Calculations on an In atom (neighbours O at 2.09, 2.10, 2.11, 2.11 and 2.18 Å; nearest metal In at 3.05 Å; 2.42 Å from the defect) at an O vacancy (charge +2; the missing O was bonded to 2 In, 1 Ga and 1 Zn; nearest metals Ga at 2.2 Å, Zn at 2.4 Å, In at 2.4 Å, In at 3.0 Å and Zn at 3.4 Å) in amorphous InGaZnO4 with LAK ΔSCF on r²SCAN geometries (remark: not checked against measurements; a learned potential made the glass; without the cell's charged background, about 0.2 eV higher per unit of positive charge) yield a core-level In 3d binding-energy shift (relative to its element's mean in the defect-free film) of 0.10 eV.